DFT results

With r2SCAN, we obtain for a crystal of Cu2O with sodium doping of 10^18 per cm³, thermally annealed at 600 °C following 875 °C growth at anion share 1 under hydrogen at 10^0 bar (remark: hydrogen from H2 or its compound with the anion, whichever gives it the lower chemical potential) an acceptor energy level of 0.145 eV and a log₁₀(compensating charge density/cm⁻³) of 16.07.